Computed values

r2SCAN predicts that Rb3RhCl6 in P-3m1 has a calculated band gap of 2.2 eV. PBEsol gives LaPd2ZnHg in F222 a calculated band gap of 0.0 eV. SG4 predicts that a (11-20)-cut slab of La3ZnN (about 11 Å thick (on the ordered crystal's own axes)) has a calculated band gap of 0.0 eV. SOGGA gives YFe2GeP in I4mm a calculated band gap of 0.0 eV.